| compound | symmetry | observed | method | remark | result |
|---|---|---|---|---|---|
| Al4SiC4 | P63mc | density 3.03 g/cm³ (hexagonal) | DFT-r2SCAN | - | calculated density 3.04 g cm⁻³; formation energy with respect to competing phases 149 meV/atom; crystal binding energy relative to isolated atoms 5.59 eV per atom |
| rhombohedral Pb₃TiO₆ | R3, #146 | - | G0W0 from r²SCAN | - | calculated G₀W₀ quasiparticle band gap 2.75 eV |
| orthorhombic Rb₂BeS₂ | Ibam, #72 | - | r²SCAN+rVV10 | - | net magnetic moment μ 0.00 μB per atom |
| orthorhombic NdNiGe | Pnma, #62 | - | DFT-r2SCAN | - | cell volume per atom 19.1 Å3/atom |
| monoclinic PtAu₅Cd | Cm, #8 | - | DFT-r2SCAN | - | net magnetic moment μ 0.00 μB per atom |
| LiAlSnO4 | Imma | - | DFT-r2SCAN | - | heat of formation -2.40 eV per atom |
| trigonal Cs₆Gd₄O₉ | P3̄m1, #164 | - | DFT-r2SCAN | - | calculated band gap 1.37 eV |
| trigonal Ba₂TeF₂ | P3̄m1, #164 | - | r²SCAN+rVV10 | - | cell volume per atom 28.5 Å3/atom |
| trigonal BiCl₃ (bismuth chloride) | P3̄, #147 | - | HSE06+D3 | - | formation energy with respect to competing phases 8 meV/atom |
| half-Heusler ZrPdPb (100) surface | - | - | r²SCAN+rVV10 | - | surface energy γ 1.73 J/m² |
| tetragonal NaLaTe₂ | I4₁/amd, #141 | - | r²SCAN+rVV10 | - | cell volume per atom 34.2 Å3/atom |
| Ag₃Pd/Ag(111) at 50 °C | - | - | RPBE energies in a Boltzmann average over cells with 0 to 3 CO | - | θ_CO 0.25 ML |
| diamond (111) with mixed Cl/F/H termination (1/3 ML each) under −1.75% strain | - | - | VASP (PBE) | - | energy of grafting 0.997 eV per site; ionization energy I 6.01 eV; electron affinity 1.86 eV |
| HF with O=C(O)C(Cl)(Cl)Cl, 235 °C, 20000 Pa | - | - | B3LYP-D3(BJ) | the pressure is the additive's, beside 1,000 Pa of HF | energy of the helper-assisted saddle point on oxide 0.22 eV |
| monoclinic Ag₂TiO₃ (silver titanate) | C2/m, #12 | - | DFT-HSE06 | - | calculated band gap 2.41 eV |
| tetragonal BaAgAs (001) surface | P4/nmm, #129 | - | DFT-r2SCAN | - | workfunction 1.53 eV |